Simulation summary

NaNb3O8 (Ibam), (011) surface, ending in O over O, from the bulk band edges | HSE06 | electron affinity (EA) 5.3 eV
Th$_{2}$N$_{2}$Te (I4/mmm), (103) surface, terminated by N over Th$_{2}$Te, from the bulk band edges | r²SCAN | electron affinity (EA) 2.3 eV
bismuth selenobromide (Pnma), (100) surface, terminated by Se over Bi, from the bulk band edges | HSE06 | electron affinity (EA) 3.9 eV
CeTl$_{2}$P$_{2}$S$_{7}$ (P2$_{1}$/c), (001) surface, terminated by S over S and Tl, from the bulk band edges | r²SCAN+rVV10 | electron affinity (EA) 4.2 eV
BiLuO$_{3}$ (Pnma), (001) surface, terminated by 2 O over O, from the bulk band edges | r²SCAN | electron affinity (EA) 1.7 eV
ordered Mg$_{0.5}$Cd$_{0.5}$S (P$\bar{4}$m2), (001) surface, terminated by half a plane of Cd over S and Cd, from the bulk band edges | HSE06 | electron affinity (EA) 3.3 eV
PtCaO$_{3}$ (Cmcm), (001) surface, terminated by O over Pt, from the bulk band edges | r²SCAN | electron affinity (EA) 5.0 eV
Ga$_{2}$Cu$_{2}$TeS$_{3}$ (C2), (11$\bar{1}$) surface, terminated by Ga over 2 S, from the bulk band edges | r²SCAN | electron affinity (EA) 4.3 eV
zinc tetrafluoroborate (C2/c), (110) surface, terminated by F over B, from the bulk band edges | r²SCAN+rVV10 | electron affinity (EA) 3.6 eV
(010) orthorhombic ordered Sr0.5Ca0.5CO3 surface (No. 26), top layer O, then 2 O, from the bulk band edges | r²SCAN | electron affinity (EA) 0.7 eV
NiMg$_{7}$O$_{8}$ (P4/mmm), (201) surface, terminated by half a plane of Mg$_{2}$O$_{2}$ over Mg$_{2}$O$_{2}$ and MgNiO$_{2}$, from the bulk band edges | HSE06 | electron affinity (EA) 0.5 eV
ZnFeIrO6 (P-31c), (10-12) surface, ending in O over 2 O, O and FeIr, from the bulk band edges | HSE06 | electron affinity (EA) 5.9 eV